DFT results

crystal & symmetry & method & ΔH$_{f}$ [eV/atom] \\
\hline
NiAs-type ScTe & P63/mmc & DFT (PBEsol) & -1.23 \\